{"formula": "hexagonal CrCaGe3", "sg": "P63/mmc, #194", "xc": "DFT (r2SCAN)", "G [GPa]": 49.1, "Young's modulus [GPa]": 120, "Poisson ratio": 0.22, "density [g/cm³]": 5.46, "bulk modulus of elasticity [GPa]": 68.9, "universal anisotropy index A^U": 0.18}
{"formula": "ZnAlON", "sg": "Pca21", "xc": "DFT (r2SCAN)", "G [GPa]": 61.2, "Young's modulus [GPa]": 160, "Poisson ratio": 0.31, "density [g/cm³]": 4.23, "bulk modulus of elasticity [GPa]": 137, "universal anisotropy index A^U": 0.05}
{"formula": "KGd2CuMo4O16", "sg": "C2/c", "xc": "DFT (r2SCAN)", "G [GPa]": 29.7, "Young's modulus [GPa]": 76.2, "Poisson ratio": 0.28, "density [g/cm³]": 5.42, "bulk modulus of elasticity [GPa]": 55.1, "universal anisotropy index A^U": 0.50}
{"formula": "LaFeN2", "sg": "P3121", "xc": "DFT (r2SCAN)", "G [GPa]": 64.4, "Young's modulus [GPa]": 167, "Poisson ratio": 0.30, "density [g/cm³]": 6.26, "bulk modulus of elasticity [GPa]": 136, "universal anisotropy index A^U": 0.03}
{"formula": "rhombohedral ScSbO3", "sg": "R3m, #160", "xc": "DFT (r2SCAN)", "G [GPa]": 36.0, "Young's modulus [GPa]": 95.0, "Poisson ratio": 0.32, "density [g/cm³]": 4.82, "bulk modulus of elasticity [GPa]": 81.5, "universal anisotropy index A^U": 0.98}
{"formula": "orthorhombic Al10Ru2Gd", "sg": "Cmcm, #63", "xc": "DFT (r2SCAN)", "G [GPa]": 78.0, "Young's modulus [GPa]": 193, "Poisson ratio": 0.24, "density [g/cm³]": 4.98, "bulk modulus of elasticity [GPa]": 123, "universal anisotropy index A^U": 0.16}
{"formula": "Co5ZnGa4", "sg": "P4/mmm", "xc": "DFT (r2SCAN)", "G [GPa]": 95.0, "Young's modulus [GPa]": 238, "Poisson ratio": 0.25, "density [g/cm³]": 9.07, "bulk modulus of elasticity [GPa]": 159, "universal anisotropy index A^U": 0.54}
{"formula": "tetragonal Ru3CoSc4", "sg": "I4/mmm, #139", "xc": "DFT (r2SCAN)", "G [GPa]": 59.0, "Young's modulus [GPa]": 154, "Poisson ratio": 0.30, "density [g/cm³]": 6.95, "bulk modulus of elasticity [GPa]": 131, "universal anisotropy index A^U": 0.36}
{"formula": "tetragonal Pt3FeY2Si4", "sg": "P-4m2, #115", "xc": "DFT (r2SCAN)", "G [GPa]": 57.7, "Young's modulus [GPa]": 153, "Poisson ratio": 0.32, "density [g/cm³]": 9.22, "bulk modulus of elasticity [GPa]": 143, "universal anisotropy index A^U": 0.39}
{"formula": "tetragonal Ru2MgBaGe2", "sg": "P4mm, #99", "xc": "DFT (r2SCAN)", "G [GPa]": 33.2, "Young's modulus [GPa]": 83.6, "Poisson ratio": 0.26, "density [g/cm³]": 6.40, "bulk modulus of elasticity [GPa]": 50.1, "universal anisotropy index A^U": 2.0}
{"formula": "Y3RuGa3Ge2", "sg": "P-62m", "xc": "DFT (r2SCAN)", "G [GPa]": 61.3, "Young's modulus [GPa]": 151, "Poisson ratio": 0.23, "density [g/cm³]": 6.76, "bulk modulus of elasticity [GPa]": 91.3, "universal anisotropy index A^U": 0.39}
{"formula": "monoclinic PtBiO3", "sg": "P21/m, #11", "xc": "DFT (r2SCAN)", "G [GPa]": 59.5, "Young's modulus [GPa]": 158, "Poisson ratio": 0.33, "density [g/cm³]": 11.4, "bulk modulus of elasticity [GPa]": 148, "universal anisotropy index A^U": 0.64}
{"formula": "LaNi2Ga", "sg": "R-3m", "xc": "DFT (r2SCAN)", "G [GPa]": 31.5, "Young's modulus [GPa]": 84.7, "Poisson ratio": 0.35, "density [g/cm³]": 7.43, "bulk modulus of elasticity [GPa]": 91.2, "universal anisotropy index A^U": 1.6}
{"formula": "orthorhombic Al3La3Ge2", "sg": "Cmcm, #63", "xc": "DFT (r2SCAN)", "G [GPa]": 43.7, "Young's modulus [GPa]": 108, "Poisson ratio": 0.23, "density [g/cm³]": 5.23, "bulk modulus of elasticity [GPa]": 67.2, "universal anisotropy index A^U": 0.22}
{"formula": "tetragonal CuAcOS", "sg": "P4/nmm, #129", "xc": "DFT (r2SCAN)", "G [GPa]": 39.8, "Young's modulus [GPa]": 103, "Poisson ratio": 0.30, "density [g/cm³]": 7.74, "bulk modulus of elasticity [GPa]": 83.7, "universal anisotropy index A^U": 0.24}
{"formula": "rhombohedral Sn4Pd2Ir", "sg": "R-3m, #166", "xc": "DFT (r2SCAN)", "G [GPa]": 38.9, "Young's modulus [GPa]": 105, "Poisson ratio": 0.35, "density [g/cm³]": 9.95, "bulk modulus of elasticity [GPa]": 113, "universal anisotropy index A^U": 0.55}